DFT results

We ran optB88-vdW//rev-vdW-DF2 on the reaction WCl3* → WCl2* + Cl* on W(110) (remark: this method puts whole depositions too far uphill) and found that its surface reaction energy ΔE, each adsorbate in its own cell is -0.84 eV. We ran DFT (PBEsol) on polar Pca2₁ Hf₀.₅Zr₀.₅O₂ with cation-site fractions of 12.5% Lu and 12.5% Nb (fully relaxed, one Hf₁₂Zr₁₂Lu₄Nb₄O₆₄ special quasirandom structure (SQS), single-domain, x_1 along the long axis and x_3 along P, with P referenced to fluorite) (remark: not checked against measurements) and found that its elastic constant C44 is 82 GPa, its elastic constant C55 is 82 GPa and its elastic constant C66 is 120 GPa. When the reaction O(surface) + Cl2(g) → 2 Cl(surface) + 1/2 O2(g) on originally adsorbate-free amorphous Al₂O₃ following oxygen-to-chlorine exchange (0.9 O removed per nm², 2 Cl added per O removed) (1.11 nm² surface cell) is calculated with r2SCAN+rVV10 (remark: not checked against measurements; a rebuilt layer, which a real surface needn't reach; one patch of a glass that a learned potential made), the ΔE_r averaged over coverage from 0 to this value is -1.66 eV. We ran rev-vdW-DF2//r2SCAN+rVV10 on the reaction Cl* + H* → HCl(g) (recombinative desorption; both atoms leave one Si atom) with both atoms from the first of two neighbouring top atoms that aren't dimerised (SiH-Cl and SiH-H) on otherwise H-covered Si(001) with a (2×1) reconstruction (2.36 nm² surface cell) (remark: r2SCAN+rVV10 missed its lab check on barriers) and found that its activation energy E_a is 2.43 eV and its reverse reaction barrier relative to the adsorbed product state is 0.46 eV. When a surface O atom (bonded to H and Si, and to Hf of the adsorbate; 3.4 Å below the adsorbate-free surface's top heavy atom) beside intact adsorbed HfCl4 on α-cristobalite SiO₂(101) slab terminated by 2.4 Me3SiO and 2.4 OH groups per nm² of surface (surface coverage 0.61 nm⁻²) is calculated with r2SCAN ΔSCF on r2SCAN+rVV10 geometries (remark: its lab check passed, but had no case like this; one of several forms of this termination), the O 1s XPS peak position on a binding-energy scale zeroed at the adsorbate-free surface's vacuum level and calibrated with one measured line is 538.90 eV, the ΔBE(O 1s) vs. the substrate peak is 1.64 eV, the O 1s BE shift from the substrate line (initial-state part only) is 1.72 eV and the final-state (screening) contribution to the O 1s binding energy shift from the substrate line is -0.08 eV. We ran DFT (r2SCAN) on a Ga atom (bonded to 4 O at 1.85 to 1.94 Å) in amorphous InGaZnO4 of low density (5.24 g/cm³) (defect-free, quenched sample 2) (remark: such values missed their lab check; a learned potential made the glass) and found that its C_Q(⁷¹Ga) is 17.5 MHz and its η (EFG) is 0.80. When interstitial W in monoclinic HfO2 (P21/c) (charge -1, spin 1/2, about C1 symmetry, nucleus: Hf with 7 O at 2.04 to 2.23 Å, 5.24 Å from the atom with the most spin) is calculated with PBEsol on HSE06 geometries (remark: hardly checked against measurements for such a metal; the isotropic part lacks core polarization), the Hf-177 isotropic HFCC is 13.6 MHz and the axial part (A∥ − A_iso)/2 of the ¹⁷⁷Hf hyperfine tensor is 1.26 MHz. We ran DFT (r2SCAN) on a Si dangling bond (backed by one Ge, one O and one Si) with added H near the interface of HfO2/SiO2 on Si0.75Ge0.25(001) strained to Si (0.6 Å into the Si0.75Ge0.25 from interface 1, the upper (001) face of Si0.75Ge0.25 against SiO2) (remark: one site in one model; a lower structure may be missing; the same calculation in HSE06 missed its lab check) and found that its binding energy (positive if bound) relative to interstitial H 6.6 Å into the Si0.75Ge0.25 (Fermi level at the VBM of Si0.75Ge0.25) is 2.45 eV, its binding energy (positive if bound) relative to interstitial H 6.6 Å into the Si0.75Ge0.25 (Fermi level at mid-gap of Si0.75Ge0.25) is 2.73 eV and its binding energy (positive if bound) relative to interstitial H 6.6 Å into the Si0.75Ge0.25 (Fermi level at the CBM of Si0.75Ge0.25) is 2.47 eV. When gaseous TaOBr2⁻ (singlet, anion of: dibromooxotantalum) is calculated with r2SCAN-D4//ωB97X-D3(BJ), the ΔE(singlet → triplet) excluding zero-point energy is 0.09 eV. When Ta at a (11-23)[1-100] STGB in hcp Ru (substitutional solute on the Ru site, 1.21 atoms nm⁻²) is calculated with PBEsol + Landauer transport (remark: the same calculation in r2SCAN missed its lab check on pure metals' clean boundaries; may not be converged), the impurity-induced excess boundary resistance (resistance × area) is 0.007 fΩ m², the area-normalized resistance is 0.655 fΩ m², the mean electron reflectance is 53.1 % and the conductance per area from the Landauer formula is 0.8107 ×10¹⁵ S/m². When SiMe2(NMe2)2 adsorbed on β-Si3N4(0001) with 6.0 F and 6.0 NH per nm² (molecular adsorption, coverage 0.67 nm⁻²) is calculated with r2SCAN+rVV10, the E_def,surf is 0.02 eV, the E(adsorbate in adsorbed geometry) − E(relaxed free adsorbate) is 0.13 eV, the interaction energy between the distorted adsorbate and distorted surface is -0.68 eV and the ΔE_c,nl on adsorption (nonlocal dispersion term) is -0.46 eV. When Nb(Y) in cubic Y₂O₃ (lattice site of multiplicity 8 and Wyckoff letter a, bonded to 6 O, bond lengths averaging 2.28 Å) is calculated with DFT (r2SCAN) (remark: this charge state isn't settled), the nearest-neighbour Nb–O distance, charge state -2 is 2.24 Å and the distance of the Nb atom from the lattice site, charge -2 is 0.18 Å. When B(Ge) in α-quartz GeO₂ (P3₁21) (charge +1, spin 1, about C1 symmetry, nucleus: O with 1 B at 1.48 Å and 1 Ge at 1.83 Å, 2.4 Å from the atom with the most spin) is calculated with r2SCAN on HSE06 geometries (remark: a lower, rearranged state exists), the ¹⁷O quadrupole coupling constant is 7.80 MHz and the N↑ − N↓ in the atom's Voronoi cell is 0.508 electrons. When Cu in place of one Si atom 0.6 Å below the Co/Si-terminated CoSi(100) surface is calculated with rev-vdW-DF2, the vertical offset of Cu above the highest atoms of the clean substrate is -0.63 Å, the off-site displacement of Cu is 0.04 Å, the shortest Cu–Co distance is 2.38 Å, the shortest Cu–Si distance is 2.58 Å, the Bader effective charge of Cu is 0.02 e and the Δr_max (host atoms) is 0.15 Å. When an O atom (bonded to 4 In at 2.14 to 2.34 Å) in amorphous In-Ga-Zn oxide (In:Ga:Zn = 10:1:1) (defect-free, quenched sample 1) is calculated with LAK on r2SCAN geometries (remark: such values missed their lab check; a learned potential made the glass), the ¹⁷O QCC (C_Q) is 1.04 MHz. When a Zn atom (bonded to 4 O at 1.93 to 2.10 Å) in amorphous In-Zn-O with In:Zn = 1:5 (undefected host, quenched structure no. 2) is calculated with LAK on r2SCAN geometries (remark: such values missed their lab check; a learned potential made the glass; the sign means little, as η is near 1), the nuclear quadrupole coupling constant C_Q of ⁶⁷Zn is -16.7 MHz.